r2SCAN+rVV10 predicts that Hf2S (0001) on Mg4Nb2O9 (0001) (remark: this method failed a lab check: work of separation) has a work of separation per unit area of 2.63 J m-2.
r2SCAN with HSE06 band edges gives PdSi on GaAs(001) (remark: this method failed a lab check: a barrier's change between two contacts on one III–V crystal; this method failed a lab check: a barrier's change between two nitrides or other such compounds on Si or Ge) a ΦBn of 0.731 eV and a ΦBp of 0.494 eV.
HSE06 with spin–orbit coupling gives Ge/AlP0.75Sb0.25, (110) orientation, at the in-plane lattice constant of GaAs a VBM of Ge relative to AlP0.75Sb0.25 of 1.04 eV, a calculated band gap of Ge of 0.711 eV and a calculated band gap of AlP0.75Sb0.25 of 1.54 eV.
r2SCAN+rVV10 with HSE06 band edges gives KBr (100) with a MgF2 (100) overlayer a VBM of MgF2 relative to KBr of -3.43 eV and a CBM of MgF2 relative to KBr of 0.683 eV.
r2SCAN+rVV10 with HSE06 band edges predicts that Co (0001)/orthorhombic perovskite-type NaTaO3 (120) has a ΦBn of 0.395 eV.
r2SCAN+rVV10 with HSE06 band edges gives Sr3P2O8 (0001) contacted by ThNi2 (0001) (remark: this method failed a lab check: a barrier's change between two metals on one substrate) a ΦBn of 4.37 eV and a ΦBp of 3.16 eV.
r2SCAN+rVV10 predicts that Ca5P3O12F (11-20) on triclinic HfZrO4 (101) [baddeleyite (-101)] has a work of separation per unit area of 1.51 J m-2, a minimum atom–atom distance between film and substrate of 2.09 Å and an interfacial dipole of -1.17 eV.
r2SCAN+rVV10 predicts that RbDyO2 (0001) on WSe2 (0001) has a work of separation per unit area of 0.297 J m-2, a minimum atom–atom distance between film and substrate of 3.74 Å and an interfacial dipole of -2.61 eV.
HSE06 with spin–orbit coupling predicts that Al0.875Ga0.125As/In0.5Ga0.5P, (110) orientation, at the in-plane lattice constant of GaAs has a CBM of In0.5Ga0.5P relative to Al0.875Ga0.125As of -0.00411 eV, a VBM of Al0.875Ga0.125As relative to In0.5Ga0.5P of -0.0110 eV, a calculated band gap of Al0.875Ga0.125As of 1.96 eV and a calculated band gap of In0.5Ga0.5P of 1.95 eV.
r2SCAN with HSE06 band edges gives Os/AlGaAs2 (110) (remark: this method failed a lab check: a barrier's change between two contacts on one III–V crystal; this method failed a lab check: a barrier's change between two nitrides or other such compounds on Si or Ge) a ΦBn of 0.668 eV and a ΦBp of 1.07 eV.
r2SCAN+rVV10 with HSE06 band edges predicts that CuGaS2 (110) with a GdAlO3 (100) overlayer (remark: 4f levels left out) has a VBM of GdAlO3 relative to CuGaS2 of -2.89 eV and a CBM of GdAlO3 relative to CuGaS2 of 1.76 eV.
r2SCAN+rVV10 gives titanium trisulfide [P21/m] a shear modulus G of 27 GPa and a Young's modulus of elasticity of 68 GPa.
r2SCAN+rVV10 with HSE06 band edges gives MgO (100) with a cubic CdSe (110) overlayer a VBM of CdSe relative to MgO of 1.11 eV and a CBM of CdSe relative to MgO of -4.19 eV.
r2SCAN+rVV10 with HSE06 band edges predicts that ZnSe (100) with an AgCuS (010) overlayer has a VBM of AgCuS relative to ZnSe of 1.55 eV and a CBM of AgCuS relative to ZnSe of 0.333 eV.
r2SCAN+rVV10 with HSE06 band edges gives IrF3 (01-12) with a ZnO (10-10) overlayer a VBM of ZnO relative to IrF3 of -0.868 eV and a CBM of ZnO relative to IrF3 of -1.58 eV.
r2SCAN+rVV10 gives I41/a SrWO4(101) on Fd-3m Ge(111), fit 3 a work of separation per unit area of 0.471 J m-2, a minimum atom–atom distance between film and substrate of 1.97 Å and an interfacial dipole of -1.46 eV.
r2SCAN+rVV10 predicts that PrHg (110) on PbTe (110) (remark: this method failed a lab check: work of separation) has a work of separation per unit area of 1.29 J m-2.
r2SCAN+rVV10 predicts that Fdd2 Ag2O3(010) on F-43m InP(110) has a work of separation per unit area of 4.30 J m-2, a minimum atom–atom distance between film and substrate of 1.51 Å and an interfacial dipole of 0.783 eV.
r2SCAN+rVV10 gives P63mc InN(11-20) on F-43m ZnSe(110) a work of separation per unit area of 0.771 J m-2, a minimum atom–atom distance between film and substrate of 1.91 Å and an interfacial dipole of -0.594 eV.
r2SCAN+rVV10 with HSE06 band edges gives Fm-3m Rb2S(111) on Fd-3m CoAl2O4(111) a VBM of Rb2S relative to CoAl2O4 of 0.270 eV and a CBM of Rb2S relative to CoAl2O4 of -1.86 eV.
r2SCAN+rVV10 with HSE06 band edges predicts that cubic PbTiO3 (100) with a BaWO4 (001) overlayer has a VBM of BaWO4 relative to PbTiO3 of -2.17 eV and a CBM of BaWO4 relative to PbTiO3 of 1.34 eV.
r²SCAN predicts that a Pb3Al gate electrode on amorphous HfO2 (remark: a learned potential made the glass) has a vacuum work function of the separated metal slab of 3.99 eV and a W_sep (unrelaxed) of 0.838 J m-2.
r2SCAN+rVV10 gives Fm-3m TiN(100) on I41/amd ThCl4(001) a minimum atom–atom distance between film and substrate of 2.35 Å and an interfacial dipole of -1.08 eV.
r2SCAN+rVV10 predicts that SrHBr (001) on SrS (100) has a work of separation per unit area of 0.523 J m-2, a minimum atom–atom distance between film and substrate of 3.06 Å and an interfacial dipole of 0.740 eV.
r2SCAN+rVV10 with HSE06 band edges gives Fd-3m C(110) on F-43m NbFeSb(110) a VBM of C relative to NbFeSb of 0.453 eV and a CBM of C relative to NbFeSb of 4.50 eV.
r2SCAN+rVV10 gives Pnma PtSi(100) on P-3m1 CaMg2As2(0001) (remark: this method failed a lab check: work of separation) a work of separation per unit area of 1.74 J m-2.
r2SCAN+rVV10 predicts that Nb (110) on TiSi2 (021) (Cmcm) has a work of separation per unit area of 3.90 J m-2, a minimum atom–atom distance between film and substrate of 2.46 Å and a Φ(Nb) − Φ(TiSi2) of -0.124 eV.
r2SCAN+rVV10 gives SrPd2 (111) on LuPd (111) a work of separation per unit area of 2.45 J m-2, a minimum atom–atom distance between film and substrate of 2.60 Å and a Φ(SrPd2) − Φ(LuPd) of 0.115 eV.
r²SCAN predicts that a Ga3Be gate electrode on amorphous ZrO2 (remark: a learned potential made the glass) has a vacuum work function of the separated metal slab of 4.12 eV and a W_sep (unrelaxed) of 1.52 J m-2.
r2SCAN+rVV10 predicts that Pm-3m Ti3AlC(100) on P4/nmm BiOCl(001) has a minimum atom–atom distance between film and substrate of 2.48 Å and an interfacial dipole of -0.968 eV.
r2SCAN+rVV10 with HSE06 band edges predicts that Pca21 ZrO2(110) on F-43m InP(110) has a VBM of ZrO2 relative to InP of -2.86 eV and a CBM of ZrO2 relative to InP of 1.26 eV.
r2SCAN+rVV10 gives CuPd (110)/rock salt-type NaF (001) (remark: this method failed a lab check: a work of adhesion's change between two substrates) an interface separation energy of 0.450 J m-2, a W_adh (upper limit 2 × metal surface energy) of 0.455 J m-2 and a contact angle of 140 degrees.